crystal; symmetry; system; functional; result
LiAg₇Hg₃Sn₄TcTe₈Se₈; P1; -; r2SCAN+rVV10; magnetization M 0.00 Bohr magnetons per atom
Ta₃B₂ (1 0 0) surface; P4/mbm; -; r²SCAN; γ_surf 3.55 J/m²
BaTaO₃; P6₃/mmc; -; r²SCAN; magnetization M 0.00 Bohr magnetons per atom
MnIrP; Pnma; -; r²SCAN; mean atomic volume 13.7 Å3/atom
La2TiVO6; P21/c; (010) surface; r²SCAN; γ_surf 1.32 J/m²
Ru₇Cu (0001) surface; P3̄m1; -; r²SCAN; γ_surf 1.59 J/m²
CsB4O6; P21/c; -; r²SCAN; mean atomic volume 13.8 Å3/atom
Ag₈In₈SbTe₇S₇I; P1; -; HSEsol; "calculated minimum vertical gap between the valence and conduction bands 0.69 eV; mass per unit volume 5.69 g/cm^3; energy relative to competing phases 60 meV per atom"
CsHf₂N₃; I4/mmm; -; r²SCAN; calculated band gap 1.40 eV
SrLaNiO₄; Cmcm; -; r²SCAN; magnetization M 0.00 Bohr magnetons per atom
NbAl; Cmmm; -; r²SCAN; "RMS Fermi velocity v_F,rms 6.74 10⁵ m/s; a-axis plasma frequency 4.73 eV; ħω_p,b 5.43 eV; c-axis plasma frequency 6.20 eV"
AuTi₄N₃; P6₃/mmc; -; r²SCAN; "shear elastic modulus 115 GPa; modulus of elasticity 296 GPa"